Simulation summary

Q: What does GFN1-xTB (tight binding) give for CoPtNi$_{2}$Si$_{4}$ (Pm) (+2% uniaxial strain parallel to [100]) (remark: doubtful: it relaxed to a cell whose proportions differ from the given one's by over 8%)?
A: The energy relative to the unstrained cell is 2.019 meV/atom and the uniaxial stress, positive in tension is 2.343 GPa.

Q: What does r2SCAN+D3(BJ) give for C$_{4}$H$_{9}$Cl$_{2}$F$_{3}$O$_{3}$PSeSb (P2$_{1}$/c) (remark: doubtful: two programs disagree under rVV10)?
A: The calculated smallest direct gap is 3.781 eV.

Q: What does DFT-LDA give for HfCu$_{2}$ (I4/mmm) (at the lattice parameters of HfAu$_{2}$)?
A: The density of states within about 0.2 eV of the Fermi level is 0.615 states/eV per atom and the mean Fermi velocity is 2.731 10⁵ m/s.

Task: estimate the GGA-PBEsol result for yttrium oxytungstate (Y$_{2}$WO$_{6}$) (C2/m).
Answer: density 6.529 g/cm³, mean distance to the nearest neighbour 2.021 Å, lattice constant a 15.80 Å, lattice constant b 3.739 Å, lattice constant c 8.133 Å and β of the conventional cell 104.4 °
Experimentally, Y2WO6 (P21/m) has a density of 6630 kg/m³.